Crystal & Symmetry & Theory & Shear modulus (VRH average) [GPa] & Young's modulus (Voigt–Reuss–Hill average) [GPa] & VRH Poisson's ratio & Longitudinal wave velocity of the polycrystalline aggregate [km/s] & Transverse elastic wave velocity in the polycrystal [km/s] & Debye temperature ΘD from the average sound velocity [K] \\
\hline
Ru5AuGa6 & Immm & PET-OMAD-S (machine-learned potential) & 81.77 & 215.0 & 0.315 & 5.163 & 2.685 & 374.1 \\